Relaxed structures from a DFT study of the P vacancy at the P core of the perfect 60° dislocation in InP (F-43m)

They can include metastable forms and reference structures, such as a clean host or a free molecule. Learned potentials proposed many of the starting structures, and made any amorphous part.

The defect in the dipole's cell (In288P287, charge -3), relaxed in r2SCAN:
575
Lattice="19.6787 -20.5315 -0.9592 23.5939 20.5315 0.4259 0 0 16.707" pbc="T T T"
P 25.782 -0.467 -0.321
P 16.72 -3.894 0.044
P 23.944 -3.845 -0.041
In 19.055 -2.979 -0.045
In 26.36 -2.985 -0.036
P 21.716 -7.256 0.133
In 24.122 -6.404 0.103
P 31.587 -3.568 0.095
P 21.504 -17.532 0.196
In 23.965 -16.664 0.189
P 24.131 -14.093 0.219
In 26.58 -13.261 0.232
P 26.642 -10.672 0.199
In 21.775 -9.817 0.202
In 29.081 -9.807 0.229
P 29.095 -7.194 0.151
In 16.904 -6.43 0.208
In 31.523 -6.218 0.199
P 11.394 -0.66 0.207
In 16.795 -16.686 0.26
P 16.944 -14.13 0.33
In 19.337 -13.245 0.256
P 19.376 -10.688 0.259
In 14.613 -9.854 0.39
P 14.548 -7.325 0.397
In 12.045 -3.108 0.411
In 34.225 -2.905 0.39
P 12.232 -10.711 0.537
In 9.823 -6.59 0.635
P 35.118 -0.461 0.614
P 42.132 -0.464 0.56
In 37.552 0.421 0.568
P 7.411 -7.327 0.753
P 9.775 -4.111 0.796
P 37.996 2.957 0.768
In 5.338 -2.937 0.909
In 35.836 7.298 0.894
In 33.407 4.039 0.973
P 33.425 6.557 1.019
P 5.911 -0.435 1.067
In 1.31 0.465 1.086
In 31.014 10.689 1.105
In 8.403 0.327 1.188
P 9.15 2.855 1.175
P 31.063 3.154 1.198
In 28.65 7.369 1.198
P 28.61 9.894 1.214
P 11.762 6.167 1.292
P 26.307 6.416 1.32
P 14.198 9.791 1.274
P 21.477 9.799 1.348
In 16.631 10.655 1.336
In 23.877 10.685 1.314
P 16.717 13.242 1.327
P 23.946 13.243 1.341
In 26.339 14.155 1.292
In 11.74 3.462 1.352
In 26.464 3.863 1.4
P 19.099 6.366 1.4
In 14.161 7.161 1.353
In 21.505 7.235 1.388
In 19.162 14.088 1.363
P 19.397 16.651 1.419
P 26.527 16.702 1.374
In 21.853 17.547 1.423
P 16.826 2.923 1.484
P 24.109 2.96 1.493
In 19.236 3.799 1.506
P 14.843 -0.555 1.627
P 22.163 -0.467 1.744
In 17.201 0.369 1.706
In 24.527 0.425 1.723
P 29.329 -0.411 1.754
In 22.668 -2.992 2.023
P 20.284 -3.851 2.065
P 27.686 -3.804 2.087
In 15.482 -3.018 2.093
In 30.129 -2.869 2.124
In 31.508 0.762 2.076
P 25.375 -7.246 2.203
In 20.485 -6.401 2.214
In 27.8 -6.377 2.223
P 17.925 -17.571 2.343
In 20.343 -16.664 2.294
P 20.516 -14.104 2.34
In 22.934 -13.235 2.308
P 22.988 -10.669 2.291
P 30.276 -10.741 2.33
In 25.411 -9.818 2.279
P 18.108 -7.279 2.299
P 32.726 -7.168 2.315
In 15.79 -13.244 2.43
In 18.181 -9.826 2.351
P 15.802 -10.704 2.466
In 13.352 -6.471 2.497
In 35.198 -6.387 2.455
P 13.203 -3.962 2.486
P 35.39 -3.813 2.503
In 11.039 -9.886 2.643
In 37.905 -2.989 2.552
P 11.006 -7.377 2.711
P 38.58 -0.488 2.687
In 41.019 0.428 2.666
In 34.154 0.627 2.73
In 6.308 -6.4 2.857
In 8.787 -2.976 2.878
In 36.917 3.904 2.878
P 6.415 -3.87 2.966
P 34.534 3.14 3.031
P 37 6.439 2.963
P 9.707 -0.633 3.086
In 32.243 7.379 3.124
P 2.44 -0.428 3.171
In 4.91 0.462 3.21
P 5.47 2.994 3.237
P 32.215 9.898 3.18
In 7.991 3.786 3.268
In 29.926 4.085 3.271
P 8.095 6.377 3.285
P 29.843 6.597 3.278
In 10.566 7.163 3.34
In 13.001 10.738 3.341
In 27.448 10.754 3.315
P 15.404 6.253 3.448
In 25.118 7.281 3.411
P 17.84 9.762 3.425
P 25.073 9.836 3.394
In 20.261 10.642 3.435
P 20.354 13.212 3.445
P 27.498 13.291 3.365
In 22.771 14.105 3.435
P 13.029 2.545 3.484
P 27.654 2.997 3.485
In 15.446 3.617 3.546
P 22.735 6.394 3.475
In 17.825 7.171 3.476
P 23.004 16.664 3.502
In 25.426 17.59 3.481
P 20.517 2.961 3.603
In 22.899 3.836 3.569
P 18.555 -0.461 3.808
P 25.725 -0.475 3.847
In 13.382 -0.166 3.757
In 20.923 0.416 3.8
In 28.06 0.459 3.805
P 23.937 -3.85 4.135
In 19.039 -2.982 4.133
In 26.351 -2.983 4.143
P 16.695 -3.874 4.226
P 21.71 -7.259 4.309
P 29.093 -7.192 4.327
In 24.117 -6.408 4.28
P 31.582 -3.553 4.27
P 21.511 -17.531 4.376
In 16.778 -16.692 4.441
In 23.969 -16.659 4.367
P 24.133 -14.09 4.397
In 26.581 -13.258 4.408
In 19.331 -13.247 4.433
P 19.373 -10.69 4.435
P 26.641 -10.671 4.375
In 21.772 -9.819 4.378
In 29.079 -9.804 4.402
In 16.901 -6.407 4.383
In 31.518 -6.199 4.377
P 16.938 -14.134 4.508
In 12.173 -2.694 4.514
In 14.617 -9.846 4.565
P 14.55 -7.318 4.568
In 34.214 -2.825 4.574
P 12.239 -10.709 4.706
P 42.162 -0.473 4.736
In 9.89 -6.427 4.803
In 37.436 0.41 4.783
P 7.48 -7.241 4.926
P 9.938 -3.909 4.909
P 34.966 -0.362 4.907
P 37.982 2.939 4.947
In 5.378 -2.92 5.069
In 8.669 0.311 5.141
In 35.839 7.301 5.067
In 33.402 4.043 5.152
P 33.429 6.564 5.189
P 6.091 -0.443 5.275
In 1.327 0.465 5.265
In 31.483 0.718 5.267
In 31.047 10.762 5.28
P 9.195 2.871 5.365
P 31.029 3.254 5.359
P 11.768 6.228 5.449
In 28.66 7.41 5.379
P 14.204 9.803 5.442
P 28.641 9.94 5.391
In 11.767 3.577 5.479
P 26.319 6.438 5.495
In 14.182 7.181 5.508
P 21.486 9.812 5.523
In 16.64 10.656 5.504
In 23.886 10.696 5.487
P 16.726 13.239 5.498
P 23.956 13.254 5.515
In 19.17 14.087 5.535
In 26.352 14.165 5.465
In 26.468 3.881 5.558
P 19.112 6.388 5.573
In 21.519 7.25 5.558
P 19.404 16.647 5.592
P 26.558 16.712 5.553
In 21.858 17.542 5.599
P 16.865 2.943 5.655
P 24.114 2.97 5.67
In 19.266 3.826 5.669
P 15.06 -0.543 5.82
P 22.161 -0.461 5.93
P 29.286 -0.383 5.928
In 17.366 0.414 5.9
In 24.525 0.431 5.912
P 20.286 -3.853 6.237
In 22.669 -2.987 6.198
P 27.686 -3.799 6.261
In 15.521 -3.015 6.341
In 30.117 -2.818 6.279
P 25.376 -7.245 6.379
In 20.484 -6.403 6.391
In 27.799 -6.369 6.398
P 17.93 -17.57 6.515
In 20.344 -16.661 6.469
P 20.517 -14.101 6.515
In 22.934 -13.233 6.485
P 22.989 -10.667 6.468
P 30.278 -10.732 6.505
In 18.177 -9.828 6.525
In 25.412 -9.816 6.456
P 18.106 -7.28 6.47
P 32.731 -7.165 6.483
In 15.774 -13.253 6.604
P 15.797 -10.709 6.641
In 35.204 -6.386 6.619
P 13.202 -3.915 6.59
In 13.364 -6.429 6.654
P 35.401 -3.819 6.65
In 37.91 -2.992 6.725
In 11.044 -9.867 6.797
P 38.618 -0.498 6.826
In 41.041 0.427 6.825
P 11.018 -7.354 6.861
In 6.306 -6.411 7.03
In 8.82 -3.12 7.045
In 36.871 3.871 7.042
P 6.414 -3.878 7.141
In 33.697 0.617 7.084
P 36.986 6.416 7.135
P 34.489 3.087 7.204
P 2.472 -0.424 7.342
In 32.242 7.394 7.285
P 32.22 9.914 7.349
P 9.589 -0.678 7.379
In 4.956 0.458 7.357
P 5.475 2.997 7.414
In 7.988 3.785 7.437
In 29.908 4.102 7.438
P 8.1 6.377 7.46
P 29.841 6.618 7.46
In 10.566 7.176 7.522
In 13.004 10.744 7.513
In 27.453 10.751 7.495
P 27.498 13.289 7.541
P 13.148 2.842 7.604
P 15.454 6.367 7.622
In 25.122 7.287 7.586
P 17.863 9.807 7.603
P 25.075 9.841 7.569
In 20.283 10.667 7.613
P 20.366 13.232 7.624
In 22.783 14.116 7.612
In 13.649 0.271 7.74
P 27.638 3.026 7.662
In 15.563 3.779 7.707
In 22.906 3.845 7.746
P 22.738 6.402 7.652
In 17.875 7.231 7.655
P 23.016 16.673 7.68
In 25.44 17.597 7.65
P 20.524 2.969 7.78
P 18.604 -0.458 8.027
P 25.74 -0.456 8.036
In 20.963 0.429 8.009
In 28.073 0.501 7.952
P 23.943 -3.842 8.31
In 19.077 -2.982 8.319
In 26.356 -2.967 8.31
P 16.738 -3.893 8.427
P 31.599 -3.548 8.422
In 23.97 -16.657 8.543
P 21.715 -7.255 8.485
P 29.1 -7.185 8.5
In 24.121 -6.401 8.455
In 31.526 -6.193 8.543
P 21.511 -17.529 8.55
In 16.778 -16.686 8.607
P 24.135 -14.088 8.572
In 26.584 -13.256 8.583
In 19.33 -13.242 8.606
P 19.374 -10.686 8.609
P 26.645 -10.668 8.551
In 21.773 -9.814 8.553
In 29.082 -9.797 8.58
In 16.914 -6.428 8.568
P 11.461 -0.652 8.569
P 16.938 -14.13 8.68
In 14.615 -9.835 8.734
P 14.549 -7.304 8.733
In 12.098 -3.111 8.74
In 34.247 -2.858 8.734
P 12.237 -10.693 8.87
P 42.157 -0.464 8.915
In 37.505 0.418 8.908
In 9.831 -6.59 8.977
P 35.089 -0.416 8.964
P 7.416 -7.314 9.107
P 9.814 -4.102 9.116
P 37.984 2.95 9.11
In 5.381 -2.925 9.249
In 35.845 7.317 9.231
In 33.429 4.088 9.292
In 8.616 0.401 9.45
In 1.334 0.465 9.431
P 33.43 6.599 9.359
P 6.077 -0.442 9.455
In 31.587 0.765 9.513
P 9.224 2.918 9.54
P 31.065 3.256 9.487
In 31.019 10.7 9.459
P 11.776 6.258 9.63
In 28.658 7.379 9.571
P 14.209 9.827 9.621
P 28.615 9.905 9.58
In 26.355 14.164 9.642
In 11.807 3.611 9.662
In 26.453 3.888 9.734
P 26.308 6.437 9.679
In 14.19 7.212 9.691
In 21.524 7.252 9.738
P 21.49 9.815 9.701
In 16.646 10.675 9.684
In 23.89 10.696 9.665
P 16.727 13.255 9.676
P 23.96 13.254 9.692
In 19.172 14.096 9.714
P 26.561 16.712 9.725
P 16.867 2.956 9.832
P 19.119 6.389 9.753
P 19.405 16.656 9.772
In 21.861 17.551 9.773
P 14.959 -0.548 9.928
P 24.108 2.966 9.853
In 19.275 3.823 9.851
P 29.388 -0.376 10.025
In 17.298 0.409 10.05
P 22.191 -0.459 10.133
In 24.553 0.432 10.108
P 20.304 -3.853 10.426
P 27.698 -3.788 10.431
In 22.685 -2.987 10.38
In 30.139 -2.839 10.435
In 15.511 -3.021 10.486
In 20.338 -16.658 10.64
P 22.991 -10.661 10.643
In 25.415 -9.809 10.631
P 25.383 -7.236 10.554
In 20.494 -6.404 10.572
In 27.809 -6.364 10.571
P 17.921 -17.568 10.686
P 20.515 -14.099 10.688
In 22.933 -13.227 10.658
P 30.279 -10.724 10.684
In 18.183 -9.832 10.705
P 18.117 -7.285 10.655
P 32.731 -7.158 10.658
In 15.783 -13.245 10.778
P 15.799 -10.702 10.81
In 13.365 -6.484 10.846
In 35.205 -6.383 10.803
P 13.222 -3.965 10.842
P 35.397 -3.812 10.843
In 37.906 -2.984 10.9
In 11.044 -9.903 10.983
P 11.012 -7.393 11.05
P 38.578 -0.483 11.017
In 41.015 0.43 11.005
In 33.918 0.617 11.038
In 6.29 -6.43 11.216
In 8.787 -3.16 11.238
In 36.892 3.896 11.209
P 6.381 -3.895 11.33
P 34.513 3.112 11.348
P 36.992 6.435 11.303
P 2.468 -0.423 11.513
In 4.942 0.462 11.537
In 32.245 7.373 11.472
P 32.214 9.89 11.533
P 9.534 -0.716 11.592
P 5.481 2.999 11.587
In 7.994 3.797 11.626
In 29.929 4.021 11.601
P 8.103 6.385 11.638
P 29.858 6.549 11.637
In 10.57 7.187 11.706
In 27.444 10.741 11.68
In 13.005 10.753 11.694
P 27.482 13.279 11.725
P 13.142 2.842 11.785
P 27.64 3.019 11.834
P 15.451 6.368 11.799
P 22.733 6.398 11.834
In 17.874 7.231 11.83
In 25.115 7.282 11.771
P 17.862 9.806 11.778
P 25.066 9.836 11.753
In 20.283 10.666 11.789
P 20.366 13.23 11.799
In 22.783 14.115 11.786
In 25.438 17.596 11.823
In 13.575 0.262 11.879
In 15.558 3.779 11.888
In 22.902 3.841 11.928
P 23.016 16.671 11.851
P 20.52 2.967 11.965
In 28.175 0.519 12.085
P 18.563 -0.458 12.179
P 25.829 -0.446 12.209
In 20.933 0.424 12.176
P 23.958 -3.837 12.492
In 19.063 -2.979 12.489
In 26.372 -2.969 12.487
In 24.129 -6.398 12.633
P 16.723 -3.888 12.589
P 31.583 -3.56 12.607
P 21.508 -17.527 12.719
In 23.965 -16.648 12.71
P 24.133 -14.081 12.744
P 26.644 -10.664 12.727
In 21.777 -9.815 12.732
P 21.722 -7.255 12.665
P 29.098 -7.19 12.679
In 16.909 -6.427 12.74
In 31.525 -6.209 12.724
In 16.779 -16.688 12.784
In 19.333 -13.247 12.785
In 26.582 -13.25 12.76
P 19.378 -10.69 12.788
In 29.084 -9.804 12.764
P 11.407 -0.643 12.77
P 16.937 -14.13 12.857
In 14.618 -9.859 12.915
P 14.553 -7.33 12.921
In 34.211 -2.868 12.918
In 12.06 -3.096 12.955
P 12.236 -10.714 13.057
P 42.151 -0.471 13.075
P 34.958 -0.381 13.138
In 37.438 0.434 13.092
In 9.825 -6.608 13.161
P 7.409 -7.328 13.287
P 9.792 -4.12 13.307
P 37.975 2.958 13.289
In 5.357 -2.927 13.439
In 35.843 7.296 13.412
In 33.446 4.038 13.469
P 33.433 6.555 13.538
P 6.042 -0.442 13.638
In 1.311 0.47 13.589
In 31.013 10.686 13.638
In 8.591 0.375 13.679
P 9.211 2.899 13.72
P 31.08 3.203 13.696
In 28.663 7.347 13.735
P 11.771 6.246 13.809
P 14.205 9.821 13.798
P 28.614 9.877 13.752
In 23.879 10.693 13.845
In 26.34 14.162 13.823
In 11.792 3.596 13.852
In 26.46 3.869 13.926
P 19.109 6.385 13.931
P 26.308 6.419 13.855
In 14.184 7.204 13.872
In 21.514 7.247 13.918
P 21.481 9.81 13.88
In 16.643 10.665 13.862
P 16.728 13.246 13.851
P 23.947 13.251 13.872
In 19.172 14.091 13.889
P 19.402 16.651 13.943
P 26.541 16.709 13.905
In 21.857 17.543 13.945
P 16.851 2.949 14.013
P 24.11 2.958 14.029
In 19.258 3.818 14.031
P 14.933 -0.555 14.078
In 17.272 0.397 14.22
P 22.183 -0.457 14.294
P 29.34 -0.417 14.255
In 24.56 0.425 14.258
P 20.295 -3.849 14.595
P 27.696 -3.799 14.615
In 22.678 -2.985 14.553
In 30.144 -2.882 14.645
In 31.45 0.851 14.562
P 25.381 -7.241 14.734
In 20.491 -6.401 14.746
In 15.502 -3.017 14.655
In 20.344 -16.664 14.817
In 22.935 -13.233 14.838
P 22.991 -10.666 14.822
In 25.414 -9.815 14.81
P 18.114 -7.283 14.827
P 32.729 -7.17 14.84
In 27.807 -6.374 14.751
P 17.925 -17.569 14.861
P 20.517 -14.103 14.867
P 30.278 -10.747 14.867
In 18.184 -9.829 14.881
In 15.79 -13.244 14.96
P 15.802 -10.703 14.996
In 13.361 -6.495 15.023
In 35.203 -6.395 14.975
P 13.222 -3.979 15.015
P 35.399 -3.821 15.007
In 37.911 -2.993 15.078
In 11.042 -9.908 15.166
P 11.009 -7.399 15.234
P 38.591 -0.489 15.156
In 41.032 0.428 15.166
In 34.074 0.659 15.333
In 6.284 -6.434 15.394
In 8.773 -3.161 15.432
In 36.925 3.912 15.403
P 6.368 -3.902 15.508
P 36.998 6.445 15.492
P 34.538 3.155 15.559
In 32.253 7.36 15.648
P 2.405 -0.422 15.682
In 4.856 0.481 15.68
P 32.214 9.879 15.708
P 9.481 -0.716 15.824
P 5.461 3.003 15.755
In 7.979 3.796 15.801
In 29.939 4.036 15.819
P 8.096 6.384 15.811
P 29.859 6.553 15.817
In 27.437 10.734 15.845
In 10.572 7.152 15.9
In 25.109 7.272 15.945
P 25.061 9.826 15.926
In 13.002 10.735 15.877
P 27.475 13.271 15.897
P 13.124 2.815 15.972
P 27.652 3.003 16.018
P 15.439 6.355 15.979
P 22.725 6.388 16.009
In 17.861 7.22 16.011
P 17.854 9.798 15.959
In 20.274 10.66 15.969
P 20.357 13.226 15.979
In 22.774 14.111 15.968
P 22.999 16.668 16.032
In 25.418 17.593 16.002
In 13.574 0.233 16.064
P 20.504 2.959 16.141
In 15.534 3.764 16.07
In 22.891 3.829 16.103
In 20.903 0.415 16.342
In 28.116 0.489 16.327
P 18.524 -0.463 16.361
